Simulation summary

With PBEsol, we obtain for Ta2NbTi3C3 (P3m1) (remark: without LO-TO splitting) a maximum zone-center phonon frequency (no LO-TO splitting) of 645 cm-1. Calculations on Li2MgHgN2 (R3m) with PBEsol (remark: without LO-TO splitting) yield a maximum zone-center phonon frequency (no LO-TO splitting) of 519 cm-1.